DFT results

N-decorated O vacancy near the interface of amorphous HfO2 on amorphous SiO2, 0.3 Å deep in a-HfO2, measured from interface 1 | DFT-HSE06 (remark: one site in one model; one charge is only metastable; the glass itself may hold the carrier; this method missed its lab check) | Et − Ev (+3/+2), a-HfO2: -0.43 eV